First-principles data

amorphous phase of In-Ga-Zn-O with 3:2:1 cation stoichiometry, O atom (bonded to 2 In and 1 Ga; 2.56 Å from the defect) at an O vacancy holding two H (charge 0; as two H on metals; the missing O was bonded to 2 In and 1 Ga; nearest metals Ga at 2.0 Å, In at 2.0 Å, In at 2.2 Å, Ga at 3.2 Å and Ga at 3.4 Å); r²SCAN (remark: not checked against measurements; a learned potential made the glass; with the core hole its sign may differ); initial-state O 1s binding-energy shift (relative to its element's mean in the defect-free film): -0.22 eV; initial-state O 1s binding-energy shift (relative to the same atom without the defect): -0.07 eV
amorphous In-Ga-Zn oxide (In:Ga:Zn = 3:1:2), O atom (of a hydroxyl; neighbours Zn at 1.88 Å (which has 4 O), Zn at 1.97 Å (5 O); H at 0.972 Å; 0.97 Å from the defect) at interstitial H (charge +1; as a hydroxyl; nearest metals Zn at 2.3 Å, Zn at 2.5 Å, Zn at 2.8 Å, Ga at 3.1 Å and Zn at 3.1 Å); r²SCAN (remark: not checked against measurements; a learned potential made the glass; without the cell's charged background, about 0.2 eV higher per unit of positive charge; with the core hole its sign may differ); initial-state O 1s binding-energy shift (relative to its element's mean in the defect-free film): 0.41 eV; initial-state O 1s binding-energy shift (relative to the same atom without the defect): 0.67 eV